LDA+SOC predicts that orthorhombic NbAg₂ [Immm] (remark: doubtful) has an avg. Fermi velocity vF of 3.253 10⁵ m/s.